Calculated properties

N dangling bond backed by three Ga, with the N replaced by S, near the Al2SiO5/GaN(0001) interface, N-face GaN(000-1)/Al2SiO5, interface no. 2, 1.2 Å on the GaN side
functional: HISS
remark: one site in one model; shallow levels aren't counted
stable charge state q for EF anywhere in the GaN band gap: 0.00 e

O vacancy close to the GaN(0001)/HfO2 interface, 3.7 Å inside the a-HfO2 layer, measured from interface 1 with the Ga-face (0001) of GaN, site bonded to 3 Hf atoms
functional: HSE06
remark: one site in one model; shallow levels aren't counted; includes a wider rearrangement of the stack; a lower structure may be missing
stable charge state q for EF anywhere in the GaN band gap: 2 e

Ga_Al near the Al2O3/GaN(0001) interface, 3.1 Å inside the a-Al2O3 layer, measured from interface 2 with the N-face (000-1) of GaN, site bonded to 4 O atoms
functional: HSE06
remark: one site in one model; shallow levels aren't counted
stable charge state q for EF anywhere in the GaN band gap: 0.00 e

a Ga dangling bond (backed by three N) with added OH near the interface of SiO2 on the polar faces of GaN, 0.7 Å into the GaN from interface 1, the Ga face, (0001), of GaN against SiO2
functional: HSE06
remark: one site in one model; shallow levels aren't counted; a lower structure may be missing; the passivant also bonds to other atoms; its depth differs with its charge
stable charge state q for EF anywhere in the GaN band gap: 0.00 e